Q: What does DFT (r2SCAN) give for CBTS (BaCu₂SnS₄) (P3₁21) (remark: signs depend on the cell's orientation)?
A: The piezoelectric constant d11 is 2.4 pC/N and the piezoelectric constant d14 is -1.0 pC/N.

Task: estimate the DFT (r2SCAN) result for barium magnesium fluoride (BaMgF₄) (Cmc2₁) (remark: signs depend on the cell's orientation).
Answer: piezoelectric constant d15 0.4 pC/N, piezoelectric constant d24 21.9 pC/N, piezoelectric constant d31 4.8 pC/N, piezoelectric constant d32 -2.2 pC/N and piezoelectric constant d33 -9.0 pC/N

Task: estimate the DFT (r2SCAN) result for CuYS₂ (P2₁2₁2₁) (remark: signs depend on the cell's orientation).
Answer: piezoelectric constant d14 7.1 pC/N, piezoelectric constant d25 1.2 pC/N and piezoelectric constant d36 -1.9 pC/N

Task: estimate the r2SCAN+rVV10 and r2SCAN result for In₂ZnTe₂S₂ (P1) (remark: signs depend on the cell's orientation).
Answer: piezoelectric constant d31 -2.3 pC/N, piezoelectric constant d32 1.6 pC/N, piezoelectric constant d33 0.5 pC/N, piezoelectric constant d34 -1.0 pC/N, piezoelectric constant d35 3.0 pC/N and piezoelectric constant d36 7.8 pC/N